* α-cristobalite SiO2(101) with 4.9 single Si-OH groups per nm², reaction O-SiMe2(NMe2)* + H2O2 → O-SiMe(NMe2)(OMe)* + H2O (oxidant's insertion; following O-H* + SiMe2(NMe2)2 → O-SiMe2(NMe2)* + HNMe2; the grafted Si is bonded to one O of the surface), 1.63 nm² cell: transition-state theory on HSE06-D3(BJ)//r²SCAN+rVV10 (remark: not checked against measurements; a structure isn't fully relaxed) log10 of the rate constant in s⁻¹ from the adsorbed state at 300 °C -7.7, log10 of the rate constant in s⁻¹ from the adsorbed state at 400 °C -4.6
* amorphous InGaZnO4, O atom (neighbours Ga at 1.88 Å (which has 5 O), Zn at 2.00 Å (5 O), In at 2.10 Å (5 O), In at 2.17 Å (5 O)), defect-free, quenched sample 1, 1 eV broadening, energy scale calibrated to ZnO's measured peak: LAK with a full core hole on r²SCAN geometries (remark: not checked against measurements; a learned potential made the glass) absolute height of the 1st of 3 peaks in the oxygen K-edge absorption spectrum 0.65 Mb, O K-edge XAS peak cross-section (peak 2 of 3) 1.02 Mb, peak absorption cross section σ_peak at the oxygen K edge (3rd peak out of 3) 1.02 Mb
* bare C54-TiSi2(001), Cl atom (bonded to Ti of the surface) of reacted SiHCl3 (split into Cl2HSi (on Si and Ti) and Cl (on Ti)), coverage 0.64 per nm²: r²SCAN ΔSCF on r²SCAN+rVV10 geometries (remark: not checked against measurements; the thin slab distorts; the surface is metastable, as it has a lower form; other products may be lower) Cl 2p3/2 BE shift (after adding the work function of the surface without adsorbates, reference: Cl attached to Si in SiHCl3 vapor) -4.70 eV, Cl 2p3/2 XPS shift due to initial-state effects, relative to Si-bound Cl in SiHCl3 vapor, after adding the work function of the surface without adsorbate -1.74 eV, final-state effect on the Cl 2p3/2 core-electron binding energy shift from Cl bonded to Si in gaseous SiHCl3, with energy scales aligned by adding the adsorbate-free surface's work function -2.96 eV
* a-Si3N4 surface bearing 4.3 NH2 groups and 4.3 NH groups per nm², reaction N-H* + MoO2Cl2 → N-MoO2Cl* + HCl at a full inhibitor layer of methanesulfonic acid (bound by MeSO3H + NH2* → CH3SO3* + NH3; 3.4 per nm²), 1.16 nm² cell, gas at 10 Pa: transition-state theory on rev-vdW-DF2//r²SCAN+rVV10 (remark: not checked against measurements; its edge-sharing tetrahedra may be unusually reactive; one patch of a glass that a learned potential made; the slab has a lower form; with estimated vibrations) log₁₀ of the net reaction rate per surface site (s⁻¹) at 250 °C, side reactions ignored -11.6, log₁₀ of the net reaction rate per surface site (s⁻¹) at 400 °C, side reactions ignored -9.2, log₁₀ of the net reaction rate per surface site (s⁻¹) at 550 °C, side reactions ignored -7.6
* reaction Sc(Me-amd)Cp2* → Sc(cyclo[CCHCHCHCH])(Me-amd)(Cp)* + H* on Al/Sc-terminated Al3Sc(111), Me-amd: N,N'-dimethylacetamidinate: optB88-vdW//rev-vdW-DF2 (remark: this method puts whole depositions too far uphill) reaction energy E_rxn, non-interacting separate adsorbates -1.11 eV
* NbBr5 adsorbed on the Si-terminated NbSi2(10-12) surface: detailed balance with unit sticking on rev-vdW-DF2 (remark: this method missed its lab check on binding energies; some starts fell apart, so it may be short-lived) log10 k_des(200 °C) in s⁻¹ -11.9, log10 k_des(300 °C) in s⁻¹ -6.7, log10 k_des(400 °C) in s⁻¹ -3.1
* cobalt (space group Fm-3m), F interstitial, ferromagnetic, most stable site, F next to 4 Co, F taken from HF with release of H2: RPBE (remark: not checked against measurements) heat of solution without zero-point correction 4.08 eV, ZPE-corrected solution energy 4.05 eV
* amorphous In-Ga-Zn oxide (In:Ga:Zn = 1:2:1), O atom (bonded to 2 In and 1 Ga; 2.86 Å from the defect) at an O vacancy holding two H (charge +2; as one H on metal and a hydroxyl; the missing O was bonded to 2 In, 1 Ga and 1 Zn; nearest metals Zn at 2.0 Å, Ga at 2.1 Å, In at 2.5 Å, In at 2.9 Å and Ga at 3.2 Å): HSE06 on r²SCAN geometries (remark: such values missed their lab check; a learned potential made the glass) ¹⁷O quadrupole coupling constant (C_Q) 4.98 MHz